Calculated properties

According to DD-PBE0 on HSE06 geometries, an oxygen divacancy (V_O–V_O) in monoclinic zirconia (charge +1, spin 1/2, on the O site with 4 Zr at a mean 2.21 Å and the O site with 3 Zr at a mean 2.09 Å, about C1 symmetry, nucleus: Zr with 7 O at 2.06 to 2.27 Å, 3.41 Å from the atom with the most spin) (remark: hardly checked against measurements for such a metal; the orbital term is left out, and may be large; the isotropic part lacks core polarization) has a Zr-91 spin-dipolar hyperfine constant A_dip (A∥ = A_iso + 2A_dip) of -0.38 MHz.